First-principles data

| formula | system | method | remark | result |
|---|---|---|---|---|
| wurtzite AlN with 16.7% Zn and 16.7% Hf on the cation sublattice | σ = 0, single SQS configuration, Al32Zn8Hf8N48 | DFT (LDA) | not checked against measurements | a-axis lattice constant 3.193 Å; lattice parameter c 5.009 Å |
| bare CoSi2(111), ending in a Si-Co-Si trilayer | C atom (in CH3AlCl; bonded to 3 H and Al) of reacted AlMe2Cl (split into CH3AlCl (on Co and Si) and CH3 (on Si)), coverage 0.91 per nm² | RPBE ΔSCF on r2SCAN+rVV10 geometries | not checked against measurements; other products may be lower | C 1s core-electron binding energy shift (ΔCEBE) relative to C attached to 3 H and Al in an isolated (CH3)2AlCl molecule, once the adsorbate-free surface's work function is added -1.39 eV |
| non-crystalline SiO2 carrying 4.1 OH per nm² of surface | C atom (in C2H2; bonded to H and C, and to O of the surface) of reacted C2H2 (inserted into a surface Si-O bond), coverage 0.69 × 10¹⁴ cm⁻² | PBEsol ΔSCF on r2SCAN+rVV10 geometries | not checked against measurements; one small patch, and a learned potential made the glass; the surface is metastable, as it has a lower form; other products may be lower | ΔEB(C 1s) relative to gas-phase C2H2 (C bonded to H and C) 1.00 eV |
| polar orthorhombic (Pca21) ZrO2 with Y on 12.5% of the cation sites and W on 6.25% of the cation sites | stress-free, one quasi-random Zr26Y4W2O64 cell | DFT (LDA) | not checked against measurements | calculated bandgap (counting any defect levels) 2.4 eV |
| gaseous WOCl4(NCMe) | name: (acetonitrile)tetrachlorooxotungsten | ωB97M-V//ωB97X-D3(BJ) | not checked against measurements | VIE 10.48 eV; adiabatic IP 9.54 eV; vertical electron affinity EA_v 2.96 eV; adiabatic electron affinity (anion is a weakly bound complex of fragments) 3.59 eV; E(neutral) − E(anion) at the optimised anion geometry (weakly bound fragments) 4.46 eV |
| Cu atom inserted into amorphous SiO2 | charge +1, Fermi level at the gap centre, ⟨lowest-energy site⟩ averaged over the simulation cells | PBEsol on r2SCAN geometries | not checked against measurements; a learned potential made the glass | E_sol (ref. bulk Cu) 2.17 eV; dissolution energy with respect to a free Cu atom -1.90 eV |
| substrate-free HfO2 film 3 cation layers thick, cut parallel to the (-111) plane of the monoclinic P21/c crystal | bare slab, in-plane cell relaxed, areas from the unrelaxed cell | r2SCAN+rVV10 | not checked against measurements | ⟨q_Bader⟩ of cations in cation layer 1 (surface layer = 1, average of both faces) 2.62 e; ⟨q_Bader⟩ of cations in cation layer 2 (surface layer = 1, average of both faces) 2.65 e |
| bare Ir(111) | surface Ir atom (bonded to 9 Ir, and to C of the adsorbate; 0.2 Å above the adsorbate-free surface's top heavy atom) beside intact adsorbed MgCp2, coverage 0.98 per nm² | PBEsol ΔSCF on r2SCAN+rVV10 geometries | its lab check passed, but had no case like this; partly dissociated, with a bond stretched by over 18% | iridium 4f7/2 electron binding energy below the Fermi level after calibration against a single experimental peak 60.52 eV; ΔEB(Ir 4f7/2) relative to the substrate line -0.29 eV |